Calculated properties

α-cristobalite SiO2(101) with 4.9 single silanols per nm², etch step (*O)SiF3 + HF(g) → *OH + SiF4(g) (HF breaking the last Si-O back bond), 1.63 nm² cell
functional: HSE06-D3(BJ)//r2SCAN+rVV10
lowest unoccupied level of the slab (after the step, with any gaseous product gone, relative to vacuum): -1.46 eV

adsorbed NH2 on the (0001) surface of ruthenium, surface cell area 1.02 nm²
functional: rev-vdW-DF2
work function (13.8 per nm²): 3.04 eV
mean Bader charge per adsorbate (13.8 per nm²): -0.36 e
work function (15.7 per nm²): 3.29 eV
mean Bader charge per adsorbate (15.7 per nm²): -0.34 e

aqueous cleavage of the Si-O bond of Si(OSi(OH)3)2F-OSi(OH)3 (a cluster model of SiO2) by acid hydrolysis with H3O⁺, plus 3 explicit H2O, etchant conc. 1 M, proceeding associatively
functional: B3LYP-D4/C-PCM
remark: this method missed its lab check; probably too high, as the hydronium must stay beside the bond
Gibbs energy rise at 25 °C (between the two points that set ωB97M-V's barrier): 85.6 kJ/mol

Ti at the bcc Mo Σ5 (210)[001] symmetric tilt GB, solute coverage of one atom per 0.89 nm²
functional: RPBE
remark: the same calculation in r2SCAN missed its lab check
segregation energy from a substitutional site in bulk Mo (negative if bound) (most stable site): 0.05 eV